Computed values

| formula | case | functional | remark | result |
|---|---|---|---|---|
| a Si dangling bond (backed by three O) near the interface of SiO2 on Si(001) | 3.1 Å into the amorphous SiO2 from interface 1 | HISS | one site in one model; one charge is only metastable; the same calculation in HSE06 missed its lab check | Et − Ev (0/-1), Si 1.89 eV |
| vacant O site near the junction of HfO2 with the (001) surface of Si | 5.2 Å inside the a-HfO2 layer, measured from interface 2 at the lower Si (001) face, site with 3 Hf neighbours | HISS | one site in one model; a metastable level in HSE06; the glass itself may hold the carrier; the same calculation in HSE06 missed its lab check | Et − Ev (+1/0), Si 1.33 eV |
| H_i near the interfaces of HfO2 with a SiO2 interlayer on Si(110) | 2.7 Å into the amorphous SiO2 from interface 3, the second interface of SiO2 with HfO2, bonded to 1 O at charge +1, bonded to 1 Hf at charge -1 | r²SCAN | one site in one model; its depth differs with its charge; the same calculation in HSE06 missed its lab check | Et − Ev (+1/-1), Si 0.75 eV |
| V_O near the interfaces of a Hf0.5Zr0.5O2/SiO2 bilayer on Si(001) | 2.8 Å into the amorphous Hf0.5Zr0.5O2 from interface 3, the second interface of SiO2 with Hf0.5Zr0.5O2, at a site bonded to 1 Hf + 3 Zr | TASK | one site in one model; a metastable level in HSE06; the defect moves or rebonds away from this site; a lower structure may be missing; the same calculation in HSE06 missed its lab check | Et − Ev (+2/+1), Si 0.77 eV |
| an N vacancy near the interface of Si3N4 on Si(111) | 2.9 Å into the amorphous Si3N4 from interface 2, at a site bonded to 3 Si | HSE | one site in one model; one charge is only metastable; includes a wider rearrangement of the stack; this method missed its lab check | Et − Ev (0/-1), Si -0.92 eV; E_CBM(Si) − ε(0/-1) 2.05 eV; thermodynamic charge-state transition energy (0/-1) measured from the valence band top of amorphous Si3N4 0.41 eV; thermodynamic transition level (0/-1), energy below the conduction band minimum of amorphous Si3N4 4.04 eV |
| vacant N site near the junction of Si4O5N2 with the (001) surface of Si | 0.1 Å from interface 2 in a-Si4O5N2, coordinated by 3 Si | TASK | one site in one model; a metastable level in HSE06; the defect moves or rebonds away from this site; the same calculation in HSE06 missed its lab check | Et − Ev (+1/0), Si 0.89 eV |